DFT results

tetragonal Ni2CuGa (P4/mmm) (+6.75% shear strain between [110] and [001]) was studied in r2SCAN (remark: without LO-TO splitting), where its top optical phonon equals 299 cm-1.

Within r2SCAN, GaAlP2 (P-4m2) (at 6 GPa) (remark: without LO-TO splitting) is found to have a top optical phonon of 476 cm-1.

Within r2SCAN, chalcopyrite ZnSiAs2 (remark: without LO-TO splitting) is found to have a top optical phonon of 396 cm-1.

monoclinic Mg2VO4 (C2/m) was studied in r2SCAN (remark: without LO-TO splitting), where its top optical phonon equals 755 cm-1.

Within SevenNet-l3i5 (machine-learned potential), tetragonal HfAs2 (P4/nmm) (remark: without LO-TO splitting) is found to have a top optical phonon of 172 cm-1.

Within r2SCAN, Pt4S7Te (R3m) (remark: without LO-TO splitting) is found to have a top optical phonon of 347 cm-1.

monoclinic Mg2Cd2STe3 (Cm) was studied in PBEsol (remark: without LO-TO splitting), where its top optical phonon equals 288 cm-1.

monoclinic Sc2SnGeO7 (Cm) was studied in r2SCAN (remark: without LO-TO splitting), where its top optical phonon equals 970 cm-1.